First-principles data

Q: What does PBEsol give for CsCaAs in P4/nmm?
A: The frequency of the lowest Γ-point optical mode (negative values denote imaginary frequencies) is 44.69 cm^-1, the one-third of the trace of the high-frequency dielectric tensor is 6.299, the average κL at room temperature is 1.428 W/m-K, the κph(300 K) perpendicular to the c axis is 1.808 W/m-K, the lattice thermal conductivity κL along c at room temperature is 0.669 W/m-K and the isotropic average of the lattice thermal conductivity tensor at room temperature in the absence of isotopic disorder is 1.444 W/m-K.

Q: What does v2-sregTM give for PbSr2BaSb2O in I4mm?
A: The reciprocal of the direction-averaged inverse hole effective mass is 0.278 m_e.

Task: estimate the HSE06 result for Cu2LiNaS2 in Imm2.
Answer: calculated bandgap energy 1.66 eV

Q: What does HSE06 give for Al2ZnNiSr in I4mm (remark: without LO-TO splitting)?
A: The highest optical phonon frequency at Γ is 285 cm^-1.

Q: What does r²SCAN give for Al2Ga3As3P2 in Cm (+1.5% shear, axes [001] and [010]) (remark: without LO-TO splitting)?
A: The highest optical phonon frequency at Γ is 432 cm^-1.

Task: estimate the PBEsol result for GaNiO3 in P63/mmc (+1% (11-20) biaxial strain).
Answer: near-Fermi-level density of states (DOS, window half-width ≈ 0.2 eV) 0.259 states/eV per atom, spin polarization near the Fermi level 99.37 %, highest spin magnetic moment among all atomic sites 0.769 μ_B, E(ε) − E(0) 1.205 meV atom⁻¹ and average in-plane stress (tensile positive) 1.808 GPa

Q: What does rVV10 give for Zn2CuMgO4 in Pmm2?
A: The volumetric mass density is 4.464 g/cc, the mean nearest-neighbour (NN) spacing is 1.977 Å, the a-axis length is 3.697 Å, the b is 7.187 Å, the unit-cell edge length c is 3.957 Å and the ⟨d⟩ from the Cu site to its 4 NNs is 1.980 Å.

Task: estimate the HSE06 result for BaPd2P2 in P4/mmm.
Answer: heat of formation -0.98 eV/atom